Relaxed structures from a DFT study of these cases:
- a 2-atom Mg cluster on Ta(110)
- a single Mg adatom on Ta(110)
- a 3-atom Mg cluster on Ta(110)
- a 4-atom Mg cluster on Ta(110)
- a 5-atom Mg cluster on Ta(110)
- a 6-atom Mg cluster on Ta(110)

They can include metastable forms and reference structures, such as a clean host or a free molecule. Learned potentials proposed many of the starting structures, and made any amorphous part.

A slab (Mg4Ta96), relaxed in RPBE with the first 48 atoms held:
100
Lattice="11.5673 -8.1793 0 7.7115 10.9058 0 0 0 25.8483" pbc="T T F"
Ta 7.712 -5.453 2.027
Ta 10.603 -5.452 2.027
Ta 3.856 -2.727 2.027
Ta 6.748 -2.727 2.027
Ta 9.64 -2.727 2.027
Ta 12.531 -2.727 2.027
Ta 0 0 2.027
Ta 2.892 0 2.027
Ta 5.784 0 2.027
Ta 8.676 0 2.027
Ta 11.567 0 2.027
Ta 14.459 0 2.027
Ta 1.928 2.727 2.027
Ta 4.82 2.727 2.027
Ta 7.712 2.727 2.027
Ta 10.603 2.727 2.027
Ta 13.495 2.727 2.027
Ta 16.387 2.727 2.027
Ta 3.856 5.452 2.027
Ta 6.748 5.452 2.027
Ta 9.64 5.452 2.027
Ta 12.531 5.452 2.027
Ta 5.784 8.179 2.027
Ta 8.676 8.179 2.027
Ta 9.64 -6.816 4.388
Ta 5.784 -4.09 4.388
Ta 8.676 -4.09 4.388
Ta 11.567 -4.09 4.388
Ta 1.928 -1.363 4.388
Ta 4.82 -1.363 4.388
Ta 7.712 -1.363 4.388
Ta 10.603 -1.363 4.388
Ta 13.495 -1.363 4.388
Ta 0.964 1.363 4.388
Ta 3.856 1.363 4.388
Ta 6.748 1.363 4.388
Ta 9.64 1.363 4.388
Ta 12.531 1.363 4.388
Ta 15.423 1.363 4.388
Ta 2.892 4.09 4.388
Ta 5.784 4.09 4.388
Ta 8.676 4.09 4.388
Ta 11.567 4.09 4.388
Ta 14.459 4.09 4.388
Ta 4.82 6.816 4.388
Ta 7.712 6.816 4.388
Ta 10.603 6.816 4.388
Ta 6.748 9.542 4.388
Ta 10.613 -5.45 6.74
Ta 6.739 -2.718 6.729
Ta 9.644 -2.731 6.737
Ta 12.528 -2.723 6.733
Ta 15.418 -2.723 6.735
Ta 2.892 -0.003 6.741
Ta 5.782 0.006 6.741
Ta 8.683 0.013 6.708
Ta 11.57 -0.002 6.73
Ta 14.454 0.002 6.733
Ta 1.929 2.727 6.737
Ta 4.818 2.727 6.737
Ta 7.71 2.728 6.723
Ta 10.594 2.715 6.708
Ta 13.501 2.724 6.736
Ta 16.387 2.716 6.74
Ta 6.746 5.454 6.737
Ta 9.633 5.452 6.741
Ta 12.521 5.458 6.729
Ta 5.783 8.178 6.737
Ta 8.678 8.181 6.741
Ta 7.72 -5.459 6.751
Ta 3.848 -2.721 6.755
Ta 0.004 -0.003 6.751
Ta 7.697 -1.322 8.945
Ta 11.523 4.089 8.945
Ta 9.678 -6.843 8.986
Ta 8.688 -4.106 9.033
Ta 11.569 -4.089 9.03
Ta 14.45 -4.075 8.986
Ta 5.728 -4.05 9.009
Ta 1.915 -1.354 9.002
Ta 4.831 -1.354 9.045
Ta 10.598 -1.384 9.003
Ta 16.37 -1.359 8.986
Ta 13.462 -1.34 8.994
Ta 1 1.371 9.004
Ta 3.856 1.366 8.993
Ta 6.764 1.377 9.012
Ta 9.642 1.362 8.99
Ta 12.549 1.375 9.003
Ta 15.423 1.362 9.03
Ta 5.797 4.08 8.994
Ta 8.668 4.07 9.012
Ta 14.479 4.083 9.033
Ta 7.71 6.815 8.993
Ta 10.599 6.803 9.046
Ta 6.753 9.506 9.004
Mg 6.9 -2.707 11.438
Mg 12.564 5.303 11.438
Mg 8.294 -5.864 11.482
Mg 6.628 -4.686 13.803

A slab (Mg4Ta96), relaxed in PBEsol with the first 48 atoms held:
100
Lattice="11.3674 -8.038 0 7.5783 10.7173 0 0 0 25.4016" pbc="T T F"
Ta 7.579 -5.358 1.992
Ta 10.42 -5.358 1.992
Ta 3.789 -2.68 1.992
Ta 6.631 -2.68 1.992
Ta 9.473 -2.68 1.992
Ta 12.314 -2.68 1.992
Ta 0 0 1.992
Ta 2.842 0 1.992
Ta 5.684 0 1.992
Ta 8.526 0 1.992
Ta 11.367 0 1.992
Ta 14.209 0 1.992
Ta 1.895 2.68 1.992
Ta 4.737 2.68 1.992
Ta 7.579 2.68 1.992
Ta 10.42 2.68 1.992
Ta 13.262 2.68 1.992
Ta 16.104 2.68 1.992
Ta 3.789 5.358 1.992
Ta 6.631 5.358 1.992
Ta 9.473 5.358 1.992
Ta 12.314 5.358 1.992
Ta 5.684 8.038 1.992
Ta 8.526 8.038 1.992
Ta 9.473 -6.698 4.312
Ta 5.684 -4.019 4.312
Ta 8.526 -4.019 4.312
Ta 11.367 -4.019 4.312
Ta 1.895 -1.34 4.312
Ta 4.737 -1.34 4.312
Ta 7.579 -1.34 4.312
Ta 10.42 -1.34 4.312
Ta 13.262 -1.34 4.312
Ta 0.947 1.34 4.312
Ta 3.789 1.34 4.312
Ta 6.631 1.34 4.312
Ta 9.473 1.34 4.312
Ta 12.314 1.34 4.312
Ta 15.156 1.34 4.312
Ta 2.842 4.019 4.312
Ta 5.684 4.019 4.312
Ta 8.526 4.019 4.312
Ta 11.367 4.019 4.312
Ta 14.209 4.019 4.312
Ta 4.737 6.698 4.312
Ta 7.579 6.698 4.312
Ta 10.42 6.698 4.312
Ta 6.631 9.378 4.312
Ta 7.584 -5.363 6.638
Ta 10.427 -5.356 6.621
Ta 3.783 -2.675 6.634
Ta 6.626 -2.673 6.612
Ta 9.476 -2.686 6.617
Ta 12.311 -2.676 6.613
Ta 15.152 -2.676 6.617
Ta 0.003 -0.002 6.63
Ta 2.842 -0.004 6.621
Ta 5.681 0.004 6.621
Ta 8.532 0.011 6.588
Ta 11.37 -0.002 6.608
Ta 14.206 0.002 6.613
Ta 1.893 2.679 6.62
Ta 4.734 2.679 6.618
Ta 7.577 2.681 6.605
Ta 10.412 2.669 6.588
Ta 13.27 2.678 6.617
Ta 16.103 2.672 6.621
Ta 6.631 5.361 6.618
Ta 9.468 5.36 6.621
Ta 12.307 5.362 6.612
Ta 5.683 8.04 6.62
Ta 8.53 8.039 6.621
Ta 9.504 -6.721 8.835
Ta 14.201 -4.008 8.835
Ta 10.417 -1.358 8.843
Ta 1.884 -1.332 8.846
Ta 7.566 -1.298 8.795
Ta 13.233 -1.319 8.838
Ta 16.091 -1.335 8.835
Ta 3.786 1.34 8.842
Ta 9.473 1.34 8.835
Ta 12.332 1.349 8.844
Ta 5.695 4.011 8.84
Ta 11.324 4.017 8.795
Ta 7.577 6.701 8.842
Ta 5.628 -3.98 8.854
Ta 8.54 -4.028 8.891
Ta 11.371 -4.018 8.87
Ta 4.745 -1.331 8.894
Ta 0.976 1.343 8.854
Ta 15.157 1.337 8.87
Ta 6.644 1.352 8.854
Ta 8.518 4.002 8.854
Ta 14.222 4.008 8.891
Ta 10.415 6.687 8.894
Ta 6.637 9.35 8.854
Mg 6.773 -2.658 11.227
Mg 12.343 5.217 11.227
Mg 8.157 -5.768 11.283
Mg 6.526 -4.614 13.562

A slab (Mg5Ta96), relaxed in r2SCAN+rVV10 with the first 48 atoms held:
101
Lattice="11.4114 -8.0691 0 7.6076 10.7588 0 0 0 25.5" pbc="T T F"
Ta 7.608 -5.379 2
Ta 10.46 -5.379 2
Ta 3.804 -2.69 2
Ta 6.657 -2.69 2
Ta 9.51 -2.69 2
Ta 12.362 -2.69 2
Ta 0 0 2
Ta 2.853 0 2
Ta 5.706 0 2
Ta 8.559 0 2
Ta 11.411 0 2
Ta 14.264 0 2
Ta 1.902 2.69 2
Ta 4.755 2.69 2
Ta 7.608 2.69 2
Ta 10.46 2.69 2
Ta 13.313 2.69 2
Ta 16.166 2.69 2
Ta 3.804 5.379 2
Ta 6.657 5.379 2
Ta 9.51 5.379 2
Ta 12.362 5.379 2
Ta 5.706 8.069 2
Ta 8.559 8.069 2
Ta 9.51 -6.724 4.329
Ta 5.706 -4.035 4.329
Ta 8.559 -4.035 4.329
Ta 11.411 -4.035 4.329
Ta 1.902 -1.345 4.329
Ta 4.755 -1.345 4.329
Ta 7.608 -1.345 4.329
Ta 10.46 -1.345 4.329
Ta 13.313 -1.345 4.329
Ta 0.951 1.345 4.329
Ta 3.804 1.345 4.329
Ta 6.657 1.345 4.329
Ta 9.51 1.345 4.329
Ta 12.362 1.345 4.329
Ta 15.215 1.345 4.329
Ta 2.853 4.035 4.329
Ta 5.706 4.035 4.329
Ta 8.559 4.035 4.329
Ta 11.411 4.035 4.329
Ta 14.264 4.035 4.329
Ta 4.755 6.724 4.329
Ta 7.608 6.724 4.329
Ta 10.46 6.724 4.329
Ta 6.657 9.414 4.329
Ta 10.475 -5.386 6.639
Ta 3.806 -2.692 6.64
Ta 6.644 -2.694 6.641
Ta 9.486 -2.688 6.64
Ta 12.368 -2.693 6.646
Ta 11.402 0.021 6.64
Ta 14.275 -0.012 6.639
Ta 10.46 2.704 6.641
Ta 13.315 2.7 6.633
Ta 16.178 2.681 6.599
Ta 9.513 5.378 6.641
Ta 12.364 5.378 6.639
Ta 15.206 5.374 6.633
Ta 5.722 8.067 6.636
Ta 8.566 8.064 6.647
Ta 7.615 10.745 6.636
Ta 2.855 0 6.651
Ta 5.7 0.006 6.653
Ta 8.543 0.011 6.661
Ta 1.906 2.686 6.654
Ta 4.747 2.695 6.655
Ta 7.6 2.693 6.653
Ta 3.809 5.377 6.654
Ta 6.657 5.377 6.651
Ta 10.358 -1.272 8.839
Ta 15.267 1.341 8.837
Ta 17.138 3.987 8.837
Ta 8.518 -4.053 8.875
Ta 11.438 -4.069 8.909
Ta 14.254 -4.027 8.943
Ta 7.574 -1.37 8.924
Ta 13.355 -1.358 8.909
Ta 4.739 -1.345 8.886
Ta 0.935 1.318 8.909
Ta 3.823 1.337 8.895
Ta 6.635 1.36 8.895
Ta 9.522 1.385 8.924
Ta 12.366 1.389 8.875
Ta 5.72 4.019 8.895
Ta 11.43 4.034 8.916
Ta 14.256 4.04 8.902
Ta 8.554 4.05 8.886
Ta 4.774 6.748 8.909
Ta 7.625 6.727 8.892
Ta 10.479 6.711 8.872
Ta 13.32 6.707 8.916
Ta 6.662 9.41 8.941
Ta 9.513 9.397 8.892
Mg 10.645 -5.515 11.259
Mg 9.393 -2.565 11.278
Mg 14.454 -0.128 11.259
Mg 11.255 0.069 11.277
Mg 12.483 -2.775 11.372

A slab (Mg5Ta96), relaxed in r2SCAN+rVV10 with the first 48 atoms held:
101
Lattice="11.4114 -8.0691 0 7.6076 10.7588 0 0 0 25.5" pbc="T T F"
Ta 7.608 -5.379 2
Ta 10.46 -5.379 2
Ta 3.804 -2.69 2
Ta 6.657 -2.69 2
Ta 9.51 -2.69 2
Ta 12.362 -2.69 2
Ta 0 0 2
Ta 2.853 0 2
Ta 5.706 0 2
Ta 8.559 0 2
Ta 11.411 0 2
Ta 14.264 0 2
Ta 1.902 2.69 2
Ta 4.755 2.69 2
Ta 7.608 2.69 2
Ta 10.46 2.69 2
Ta 13.313 2.69 2
Ta 16.166 2.69 2
Ta 3.804 5.379 2
Ta 6.657 5.379 2
Ta 9.51 5.379 2
Ta 12.362 5.379 2
Ta 5.706 8.069 2
Ta 8.559 8.069 2
Ta 9.51 -6.724 4.329
Ta 5.706 -4.035 4.329
Ta 8.559 -4.035 4.329
Ta 11.411 -4.035 4.329
Ta 1.902 -1.345 4.329
Ta 4.755 -1.345 4.329
Ta 7.608 -1.345 4.329
Ta 10.46 -1.345 4.329
Ta 13.313 -1.345 4.329
Ta 0.951 1.345 4.329
Ta 3.804 1.345 4.329
Ta 6.657 1.345 4.329
Ta 9.51 1.345 4.329
Ta 12.362 1.345 4.329
Ta 15.215 1.345 4.329
Ta 2.853 4.035 4.329
Ta 5.706 4.035 4.329
Ta 8.559 4.035 4.329
Ta 11.411 4.035 4.329
Ta 14.264 4.035 4.329
Ta 4.755 6.724 4.329
Ta 7.608 6.724 4.329
Ta 10.46 6.724 4.329
Ta 6.657 9.414 4.329
Ta 7.618 -5.383 6.645
Ta 10.476 -5.365 6.632
Ta 3.805 -2.664 6.637
Ta 6.643 -2.683 6.646
Ta 9.505 -2.69 6.642
Ta 12.355 -2.688 6.642
Ta 15.211 -2.691 6.643
Ta 2.855 0.006 6.64
Ta 5.71 0.009 6.647
Ta 8.564 0.01 6.628
Ta 11.406 -0.01 6.628
Ta 14.26 -0.009 6.647
Ta 1.906 2.694 6.643
Ta 4.76 2.691 6.643
Ta 7.615 2.688 6.643
Ta 10.465 2.69 6.642
Ta 13.327 2.683 6.646
Ta 16.165 2.664 6.637
Ta 6.652 5.375 6.644
Ta 9.495 5.365 6.633
Ta 12.352 5.383 6.645
Ta 5.704 8.063 6.64
Ta 0.003 -0.001 6.651
Ta 8.556 8.07 6.651
Ta 9.58 -6.76 8.821
Ta 10.391 6.76 8.822
Ta 8.538 -4.057 8.912
Ta 11.401 -4.032 8.922
Ta 14.241 -4.011 8.877
Ta 10.437 -1.362 8.89
Ta 1.89 -1.307 8.89
Ta 4.759 -1.332 8.927
Ta 7.577 -1.331 8.865
Ta 13.276 -1.343 8.9
Ta 16.158 -1.349 8.874
Ta 0.982 1.349 8.895
Ta 3.813 1.349 8.873
Ta 6.694 1.343 8.9
Ta 12.394 1.331 8.864
Ta 15.211 1.332 8.928
Ta 9.533 1.362 8.89
Ta 5.729 4.011 8.877
Ta 8.569 4.032 8.922
Ta 14.363 4.013 8.907
Ta 11.432 4.056 8.912
Ta 7.577 6.72 8.895
Ta 13.215 6.746 8.907
Ta 6.668 9.376 8.89
Mg 8.424 -5.835 11.346
Mg 11.547 5.833 11.345
Mg 6.907 -2.972 11.357
Mg 13.064 2.971 11.357
Mg 13.789 5.379 13.164

A slab (Mg5Ta96), relaxed in RPBE with the first 48 atoms held:
101
Lattice="11.5673 -8.1793 0 7.7115 10.9058 0 0 0 25.8483" pbc="T T F"
Ta 7.712 -5.453 2.027
Ta 10.603 -5.452 2.027
Ta 3.856 -2.727 2.027
Ta 6.748 -2.727 2.027
Ta 9.64 -2.727 2.027
Ta 12.531 -2.727 2.027
Ta 0 0 2.027
Ta 2.892 0 2.027
Ta 5.784 0 2.027
Ta 8.676 0 2.027
Ta 11.567 0 2.027
Ta 14.459 0 2.027
Ta 1.928 2.727 2.027
Ta 4.82 2.727 2.027
Ta 7.712 2.727 2.027
Ta 10.603 2.727 2.027
Ta 13.495 2.727 2.027
Ta 16.387 2.727 2.027
Ta 3.856 5.452 2.027
Ta 6.748 5.452 2.027
Ta 9.64 5.452 2.027
Ta 12.531 5.452 2.027
Ta 5.784 8.179 2.027
Ta 8.676 8.179 2.027
Ta 9.64 -6.816 4.388
Ta 5.784 -4.09 4.388
Ta 8.676 -4.09 4.388
Ta 11.567 -4.09 4.388
Ta 1.928 -1.363 4.388
Ta 4.82 -1.363 4.388
Ta 7.712 -1.363 4.388
Ta 10.603 -1.363 4.388
Ta 13.495 -1.363 4.388
Ta 0.964 1.363 4.388
Ta 3.856 1.363 4.388
Ta 6.748 1.363 4.388
Ta 9.64 1.363 4.388
Ta 12.531 1.363 4.388
Ta 15.423 1.363 4.388
Ta 2.892 4.09 4.388
Ta 5.784 4.09 4.388
Ta 8.676 4.09 4.388
Ta 11.567 4.09 4.388
Ta 14.459 4.09 4.388
Ta 4.82 6.816 4.388
Ta 7.712 6.816 4.388
Ta 10.603 6.816 4.388
Ta 6.748 9.542 4.388
Ta 10.615 -5.461 6.734
Ta 3.859 -2.728 6.734
Ta 6.737 -2.73 6.736
Ta 9.618 -2.728 6.733
Ta 12.534 -2.729 6.738
Ta 2.895 0.001 6.745
Ta 5.78 0.005 6.746
Ta 11.562 0.021 6.733
Ta 14.47 -0.008 6.733
Ta 1.932 2.723 6.749
Ta 4.814 2.731 6.747
Ta 7.705 2.729 6.746
Ta 10.603 2.738 6.737
Ta 13.496 2.737 6.727
Ta 16.399 2.718 6.696
Ta 15.414 5.448 6.727
Ta 3.86 5.451 6.749
Ta 6.747 5.45 6.745
Ta 9.642 5.451 6.734
Ta 12.534 5.451 6.732
Ta 5.797 8.177 6.73
Ta 8.681 8.176 6.74
Ta 7.718 10.894 6.73
Ta 8.663 0.009 6.758
Ta 12.509 -6.84 9.025
Ta 8.641 -4.106 8.998
Ta 11.598 -4.123 9.021
Ta 4.806 -1.36 8.998
Ta 7.685 -1.394 9.041
Ta 13.537 -1.381 9.021
Ta 10.505 -1.293 8.955
Ta 16.402 -1.334 9.025
Ta 3.873 1.357 9.004
Ta 6.733 1.373 9.005
Ta 9.66 1.398 9.041
Ta 12.535 1.401 8.998
Ta 15.469 1.359 8.967
Ta 17.37 4.048 8.967
Ta 5.796 4.075 9.004
Ta 8.669 4.102 8.998
Ta 11.584 4.09 9.018
Ta 14.45 4.096 9.005
Ta 7.728 6.814 9.002
Ta 10.617 6.807 8.985
Ta 13.501 6.801 9.018
Ta 6.752 9.539 9.035
Ta 9.647 9.528 9.002
Ta 14.449 -4.082 9.055
Mg 10.812 -5.566 11.421
Mg 9.542 -2.593 11.441
Mg 14.634 -0.158 11.421
Mg 11.41 0.047 11.441
Mg 12.683 -2.833 11.532

A slab (Mg5Ta96), relaxed in PBEsol with the first 48 atoms held:
101
Lattice="11.3674 -8.038 0 7.5783 10.7173 0 0 0 25.4016" pbc="T T F"
Ta 7.579 -5.358 1.992
Ta 10.42 -5.358 1.992
Ta 3.789 -2.68 1.992
Ta 6.631 -2.68 1.992
Ta 9.473 -2.68 1.992
Ta 12.314 -2.68 1.992
Ta 0 0 1.992
Ta 2.842 0 1.992
Ta 5.684 0 1.992
Ta 8.526 0 1.992
Ta 11.367 0 1.992
Ta 14.209 0 1.992
Ta 1.895 2.68 1.992
Ta 4.737 2.68 1.992
Ta 7.579 2.68 1.992
Ta 10.42 2.68 1.992
Ta 13.262 2.68 1.992
Ta 16.104 2.68 1.992
Ta 3.789 5.358 1.992
Ta 6.631 5.358 1.992
Ta 9.473 5.358 1.992
Ta 12.314 5.358 1.992
Ta 5.684 8.038 1.992
Ta 8.526 8.038 1.992
Ta 9.473 -6.698 4.312
Ta 5.684 -4.019 4.312
Ta 8.526 -4.019 4.312
Ta 11.367 -4.019 4.312
Ta 1.895 -1.34 4.312
Ta 4.737 -1.34 4.312
Ta 7.579 -1.34 4.312
Ta 10.42 -1.34 4.312
Ta 13.262 -1.34 4.312
Ta 0.947 1.34 4.312
Ta 3.789 1.34 4.312
Ta 6.631 1.34 4.312
Ta 9.473 1.34 4.312
Ta 12.314 1.34 4.312
Ta 15.156 1.34 4.312
Ta 2.842 4.019 4.312
Ta 5.684 4.019 4.312
Ta 8.526 4.019 4.312
Ta 11.367 4.019 4.312
Ta 14.209 4.019 4.312
Ta 4.737 6.698 4.312
Ta 7.579 6.698 4.312
Ta 10.42 6.698 4.312
Ta 6.631 9.378 4.312
Ta 10.432 -5.363 6.615
Ta 3.793 -2.68 6.617
Ta 6.622 -2.68 6.616
Ta 9.452 -2.68 6.617
Ta 12.318 -2.681 6.623
Ta 2.845 0.003 6.627
Ta 5.68 0.007 6.628
Ta 8.511 0.011 6.635
Ta 11.361 0.019 6.617
Ta 14.217 -0.01 6.615
Ta 1.899 2.676 6.629
Ta 4.729 2.685 6.629
Ta 7.571 2.681 6.628
Ta 10.418 2.689 6.617
Ta 13.261 2.689 6.606
Ta 16.115 2.672 6.573
Ta 3.794 5.356 6.629
Ta 6.63 5.355 6.627
Ta 9.475 5.356 6.617
Ta 12.316 5.358 6.613
Ta 15.147 5.356 6.606
Ta 5.697 8.034 6.609
Ta 8.531 8.034 6.624
Ta 7.587 10.706 6.608
Ta 8.49 -4.04 8.846
Ta 10.327 -1.274 8.808
Ta 15.203 1.341 8.804
Ta 12.322 1.381 8.846
Ta 17.065 3.974 8.804
Ta 10.433 6.69 8.835
Ta 11.393 -4.049 8.871
Ta 14.203 -4.014 8.897
Ta 7.55 -1.362 8.884
Ta 13.299 -1.353 8.871
Ta 4.725 -1.336 8.851
Ta 0.929 1.315 8.871
Ta 3.804 1.334 8.858
Ta 6.614 1.352 8.859
Ta 9.485 1.374 8.884
Ta 5.694 4.007 8.858
Ta 8.518 4.029 8.851
Ta 11.383 4.02 8.867
Ta 14.199 4.026 8.857
Ta 4.754 6.724 8.871
Ta 7.591 6.695 8.854
Ta 13.266 6.683 8.867
Ta 6.637 9.374 8.881
Ta 9.48 9.367 8.854
Mg 10.599 -5.482 11.213
Mg 9.356 -2.545 11.238
Mg 14.385 -0.127 11.213
Mg 11.203 0.065 11.237
Mg 12.463 -2.784 11.324

A slab (Mg5Ta96), relaxed in RPBE with the first 48 atoms held:
101
Lattice="11.5673 -8.1793 0 7.7115 10.9058 0 0 0 25.8483" pbc="T T F"
Ta 7.712 -5.453 2.027
Ta 10.603 -5.452 2.027
Ta 3.856 -2.727 2.027
Ta 6.748 -2.727 2.027
Ta 9.64 -2.727 2.027
Ta 12.531 -2.727 2.027
Ta 0 0 2.027
Ta 2.892 0 2.027
Ta 5.784 0 2.027
Ta 8.676 0 2.027
Ta 11.567 0 2.027
Ta 14.459 0 2.027
Ta 1.928 2.727 2.027
Ta 4.82 2.727 2.027
Ta 7.712 2.727 2.027
Ta 10.603 2.727 2.027
Ta 13.495 2.727 2.027
Ta 16.387 2.727 2.027
Ta 3.856 5.452 2.027
Ta 6.748 5.452 2.027
Ta 9.64 5.452 2.027
Ta 12.531 5.452 2.027
Ta 5.784 8.179 2.027
Ta 8.676 8.179 2.027
Ta 9.64 -6.816 4.388
Ta 5.784 -4.09 4.388
Ta 8.676 -4.09 4.388
Ta 11.567 -4.09 4.388
Ta 1.928 -1.363 4.388
Ta 4.82 -1.363 4.388
Ta 7.712 -1.363 4.388
Ta 10.603 -1.363 4.388
Ta 13.495 -1.363 4.388
Ta 0.964 1.363 4.388
Ta 3.856 1.363 4.388
Ta 6.748 1.363 4.388
Ta 9.64 1.363 4.388
Ta 12.531 1.363 4.388
Ta 15.423 1.363 4.388
Ta 2.892 4.09 4.388
Ta 5.784 4.09 4.388
Ta 8.676 4.09 4.388
Ta 11.567 4.09 4.388
Ta 14.459 4.09 4.388
Ta 4.82 6.816 4.388
Ta 7.712 6.816 4.388
Ta 10.603 6.816 4.388
Ta 6.748 9.542 4.388
Ta 7.722 -5.453 6.736
Ta 10.617 -5.44 6.727
Ta 3.857 -2.705 6.733
Ta 6.734 -2.721 6.738
Ta 9.634 -2.728 6.737
Ta 12.523 -2.724 6.735
Ta 15.418 -2.727 6.736
Ta 0.002 0 6.743
Ta 2.894 0.005 6.734
Ta 5.788 0.005 6.741
Ta 8.68 0.009 6.724
Ta 11.563 -0.009 6.723
Ta 14.455 -0.005 6.741
Ta 1.932 2.731 6.737
Ta 4.825 2.727 6.736
Ta 7.72 2.724 6.735
Ta 10.609 2.728 6.737
Ta 13.508 2.721 6.738
Ta 16.386 2.705 6.733
Ta 6.744 5.448 6.737
Ta 9.626 5.44 6.727
Ta 12.521 5.453 6.736
Ta 5.782 8.174 6.734
Ta 8.673 8.18 6.743
Ta 9.705 -6.843 8.952
Ta 8.653 -4.117 9.034
Ta 11.557 -4.087 9.025
Ta 14.439 -4.068 8.989
Ta 4.826 -1.351 9.039
Ta 7.682 -1.359 8.988
Ta 10.582 -1.379 8.998
Ta 13.459 -1.359 9.007
Ta 16.378 -1.368 8.985
Ta 1.918 -1.331 9
Ta 0.994 1.367 9.004
Ta 3.865 1.368 8.985
Ta 6.784 1.359 9.007
Ta 9.661 1.379 8.998
Ta 12.561 1.359 8.988
Ta 15.417 1.351 9.039
Ta 5.804 4.068 8.989
Ta 8.686 4.087 9.025
Ta 11.59 4.117 9.034
Ta 14.556 4.068 9.016
Ta 7.682 6.813 9.004
Ta 10.538 6.843 8.953
Ta 13.398 6.837 9.015
Ta 6.758 9.51 9
Mg 8.478 -5.926 11.511
Mg 6.979 -3.041 11.52
Mg 13.264 3.041 11.52
Mg 11.765 5.927 11.511
Mg 13.977 5.453 13.423

A slab (Mg5Ta96), relaxed in PBEsol with the first 48 atoms held:
101
Lattice="11.3674 -8.038 0 7.5783 10.7173 0 0 0 25.4016" pbc="T T F"
Ta 7.579 -5.358 1.992
Ta 10.42 -5.358 1.992
Ta 3.789 -2.68 1.992
Ta 6.631 -2.68 1.992
Ta 9.473 -2.68 1.992
Ta 12.314 -2.68 1.992
Ta 0 0 1.992
Ta 2.842 0 1.992
Ta 5.684 0 1.992
Ta 8.526 0 1.992
Ta 11.367 0 1.992
Ta 14.209 0 1.992
Ta 1.895 2.68 1.992
Ta 4.737 2.68 1.992
Ta 7.579 2.68 1.992
Ta 10.42 2.68 1.992
Ta 13.262 2.68 1.992
Ta 16.104 2.68 1.992
Ta 3.789 5.358 1.992
Ta 6.631 5.358 1.992
Ta 9.473 5.358 1.992
Ta 12.314 5.358 1.992
Ta 5.684 8.038 1.992
Ta 8.526 8.038 1.992
Ta 9.473 -6.698 4.312
Ta 5.684 -4.019 4.312
Ta 8.526 -4.019 4.312
Ta 11.367 -4.019 4.312
Ta 1.895 -1.34 4.312
Ta 4.737 -1.34 4.312
Ta 7.579 -1.34 4.312
Ta 10.42 -1.34 4.312
Ta 13.262 -1.34 4.312
Ta 0.947 1.34 4.312
Ta 3.789 1.34 4.312
Ta 6.631 1.34 4.312
Ta 9.473 1.34 4.312
Ta 12.314 1.34 4.312
Ta 15.156 1.34 4.312
Ta 2.842 4.019 4.312
Ta 5.684 4.019 4.312
Ta 8.526 4.019 4.312
Ta 11.367 4.019 4.312
Ta 14.209 4.019 4.312
Ta 4.737 6.698 4.312
Ta 7.579 6.698 4.312
Ta 10.42 6.698 4.312
Ta 6.631 9.378 4.312
Ta 7.587 -5.358 6.621
Ta 10.432 -5.348 6.609
Ta 3.79 -2.659 6.612
Ta 6.618 -2.675 6.621
Ta 9.468 -2.683 6.617
Ta 12.307 -2.678 6.616
Ta 15.153 -2.679 6.62
Ta 0.002 -0.002 6.622
Ta 2.843 0.002 6.616
Ta 5.685 0.005 6.621
Ta 8.53 0.009 6.601
Ta 11.363 -0.009 6.601
Ta 14.208 -0.005 6.621
Ta 1.897 2.681 6.62
Ta 4.74 2.679 6.62
Ta 7.585 2.678 6.615
Ta 10.425 2.683 6.617
Ta 13.276 2.675 6.621
Ta 16.103 2.659 6.612
Ta 9.461 5.348 6.609
Ta 6.629 5.357 6.62
Ta 12.306 5.358 6.621
Ta 5.683 8.036 6.616
Ta 8.523 8.04 6.622
Ta 9.537 -6.727 8.799
Ta 14.19 -4.001 8.837
Ta 10.402 -1.355 8.844
Ta 7.554 -1.328 8.832
Ta 16.1 -1.338 8.837
Ta 3.792 1.338 8.837
Ta 12.338 1.328 8.832
Ta 9.491 1.356 8.844
Ta 5.702 4.001 8.837
Ta 10.355 6.726 8.8
Ta 8.506 -4.038 8.882
Ta 11.358 -4.02 8.869
Ta 1.886 -1.315 8.853
Ta 4.744 -1.33 8.887
Ta 13.231 -1.335 8.851
Ta 0.971 1.332 8.855
Ta 6.662 1.335 8.851
Ta 15.15 1.33 8.887
Ta 8.535 4.02 8.868
Ta 11.387 4.038 8.882
Ta 14.302 4.003 8.867
Ta 7.554 6.706 8.855
Ta 13.17 6.715 8.867
Ta 6.641 9.353 8.853
Mg 8.354 -5.825 11.306
Mg 6.85 -2.956 11.308
Mg 13.043 2.956 11.308
Mg 11.541 5.827 11.306
Mg 13.737 5.358 13.168
